Calculated properties

Crystal & Case & Functional & Remark & Shortest distance from the molecule's C to the surface's Ru [Å] & Shortest distance from the molecule's N to the surface's Ru [Å] & Elongation of the molecule's most stretched C-C bond on adsorption [%] & Net Bader charge of the adsorbed molecule [e] \\
\hline
clean Ru(10$\bar{1}$0) surface & aniline adsorbed, supercell area of 0.92 nm² & r2SCAN+rVV10 & r2SCAN+rVV10's magnetism here may be an artefact & 2.14 & 2.16 & 6 & -0.43 \\